Computed values

Task: estimate the GGA-PBEsol result for Ir3Co4 (R-3m).
Answer: minimum optical phonon frequency ω$_{min}$ at the Γ point (imaginary modes negative) 50.76 cm⁻¹